| compound | system | functional | remark | result |
|---|---|---|---|---|
| SiH3Cl adsorbed on the Cp-precovered, Ni/Si-terminated NiSi(111) surface (1.9 Cp/nm²) | supercell area of 1.54 nm² | rev-vdW-DF2 | this method missed its lab check on clean surfaces; an adsorbed state may be short-lived | adsorption energy E_ads (negative = bound) -0.44 eV |
| thiophene adsorbed on 4H-SiC(0001), with one OH on each top Si atom | molecularly adsorbed at 1.02 per nm² | rev-vdW-DF2//r2SCAN+rVV10 | not checked against measurements; an idealized termination | adsorption energy (negative if bound) -0.36 eV |